First-principles data

Compound	Symmetry	Case	Functional	Mean outward displacement of first-shell atoms from the defect site [angstrom]	Largest atomic shift in the host crystal [angstrom]
Al3 Ga1 In3 N7	R3m	V_In^{×} center (site 2 of 3), supercell of 42 atoms	DFT (r2SCAN)	0.048	0.172